DFT results

shorted metal-ferroelectric-metal structure of Pca2_1 Hf$_{0.5}$Zr$_{0.5}$O$_2$(001) with Mo(110) as top and bottom electrodes, 8 cation planes thick, ordered alloy, bcc Mo strained to fit the film, abrupt single-domain model, polarization counted from cubic fluorite, with W in place of all the outermost cations and 1 O added for each outermost cation at its top interface, polarized away from the top interface by PBEsol on r²SCAN+rVV10 geometries (remark: not checked against measurements; the film became distorted at an interface) -> normal component of the electric field within the film (negative if directed against the polarisation) -5.1 MV/cm
short-circuited stack of SrO-terminated SrRuO$_3$(001) bottom electrode, tetragonal P4mm PbTiO$_3$ (001) film and Ir(001) top electrode, 17 cation planes thick, ending in TiO2, cubic perovskite SrRuO3 and fcc Ir strained to fit the film, abrupt single-domain model, polarized away from the top interface, reached by spontaneous reversal from the opposite polarity by TASK on r²SCAN+rVV10 geometries (remark: not checked against measurements; carriers spilled into the film in r2SCAN+rVV10, so barriers and fields reflect a pinned band edge, not the interface) -> normal component of the electric field within the film (negative if directed against the polarisation) -3.1 MV/cm
short-circuited Rh(111)/Hf$_{0.5}$Zr$_{0.5}$O$_2$(111)/Rh(111) capacitor with the film in the ferroelectric Pca2_1 phase, 6 cation planes thick, ordered alloy, fcc Rh strained to fit the film, abrupt single-domain model, polarization counted from cubic fluorite, with 1 O removed for each outermost cation at its top interface, polarized away from the top interface by RPBE on r²SCAN+rVV10 geometries (remark: not checked against measurements) -> normal component of the electric field within the film (negative if directed against the polarisation) 2.7 MV/cm
shorted metal-ferroelectric-metal structure of Pca2_1 ZrO$_2$(001) with Mo(110) as top and bottom electrodes, 8 cation planes thick, bcc Mo strained to fit the film, abrupt single-domain model, polarization counted from cubic fluorite, with 1/2 F added for each outermost cation at its top interface, polarized toward the top interface by LDA on r²SCAN+rVV10 geometries (remark: not checked against measurements) -> normal component of the electric field within the film (negative if directed against the polarisation) 0.8 MV/cm